Ti2Pt3Ni3 (Pmmm) by LAK (remark: doubtful: it includes the strain energy of another functional's geometry) => energy of formation -0.68 eV/atom
CoPtPdCu (F-43m) by r2SCAN (remark: doubtful) => energy of formation -0.11 eV/atom
Zn2InSb2 (I4/mmm) by LDA (remark: doubtful: it includes the strain energy of another functional's geometry) => energy of formation 0.09 eV/atom
RuZn4Cd2 (I4/mmm) by MACE-MPA-0 (machine-learned potential) => energy of formation 0.00 eV/atom
Rb6H4ClF (C2/m) by r2SCAN => energy of formation -1.00 eV/atom
MoRu3Co2 (P-6m2) by MACE-MPA-0 (machine-learned potential) => energy of formation 0.14 eV/atom
C7H6As2 (P21) by r2SCAN+D3(BJ) => energy of formation 0.09 eV/atom
CdAsP (C2) by HSE06 (remark: doubtful: it includes the strain energy of another functional's geometry) => energy of formation -0.14 eV/atom